First-principles data

[r2SCAN with HSE06 band edges] amorphous Al2O3 with a Pt3Sb overlayer (remark: a learned potential made the glass; doubtful): ΦBp = 3.40 eV